Computed values

Task: estimate the TASK result for BaMgSi in Pnma.
Answer: computed VBM–CBM gap 0.61 eV

Q: What does PBEsol+DMFT give for a CoRhAs2(010) slab in P21/m (3.5 Å thick film)?
A: The largest paramagnetic-state d-shell local moment at long times is 0.280 μ_B, the largest instantaneous d-shell magnetic moment is 1.453 μ_B and the ratio of the quasiparticle effective mass to the band mass is 1.344.

Q: What does HISS give for the (11-20) surface of BaPdO3 in P63mc (8.5 Å film)?
A: The valence band maximum below the vacuum level is 6.88 eV.

Task: estimate the r2SCAN meta-GGA result for the (111) surface of MgGa3 in Pm-3m (11.9 Å film).
Answer: avg. NN distance r_NN 2.888 Å, z_max − z_min of the slab's atomic positions 9.564 Å and min. internuclear distance 2.865 Å

Q: What does GGA-PBEsol give for TiCoSn in P63/mmc?
A: The electronic density of states near the Fermi level (within about 0.2 eV) is 0.817 states/eV per atom, the modulus of rigidity (Hill average) is 56.55 GPa, the VRH-averaged elastic modulus E is 151.6 GPa, the single-crystal elastic constant C11 is 257.5 GPa, the single-crystal elastic constant C12 is 168.8 GPa and the single-crystal elastic constant C13 is 85.29 GPa.

Task: estimate the PET-OMat-S (machine-learned potential) result for a Ti5MoC6(010) slab in C2/m (4.6 Å thick film).
Answer: surface energy per unit area 3.34 J/m2

Task: estimate the SCAN result for the neutral zirconium self-interstitial (Zr_{i}) in zirconium monophosphide in R3m (28-atom host supercell, P-rich regime) (remark: doubtful: it includes the strain energy of another functional's geometry).
Answer: E_form 6.92 eV

Q: What does GGA-PBEsol give for a (101) thin film of Sc3Ru2Pt (roughly 12 Å in thickness, corresponding to a {310} face of the cubic parent)?
A: The electronic density of states near the Fermi level (within about 0.2 eV) is 0.505 states/eV per atom.

Q: What does r2SCAN meta-GGA give for the (100) surface of Ta2Al3 in Fdd2 (9.1 Å film)?
A: The surface energy per unit area is 1.76 J/m2.

Task: estimate the r2SCAN meta-GGA result for a Ba2PdPH(100) slab in P21/m (13.0 Å thick film).
Answer: E_vac − E_CBM 1.23 eV

Q: What does HSE06 hybrid DFT give for an ordered In0.5Ga0.5P0.5Sb0.5(010) slab in Cm (6.3 Å thick film)?
A: The valence band maximum below the vacuum level is 5.31 eV.

Q: What does HSE06 hybrid DFT give for Ta3Pd2 in I4/mmm?
A: The bulk modulus is 212 GPa.